Within DFT-r2SCAN, Cu-doped Σ3 (112)[1-10] symmetric tilt grain boundary in bcc Ta (Ta substitutional site, 3.4 Å off the boundary plane, 1 solute/0.80 nm²) (remark: this method missed its lab check) is found to have a solute segregation energy, referenced to a substitutional site in bulk Ta (negative values favour segregation) of 0.09 eV.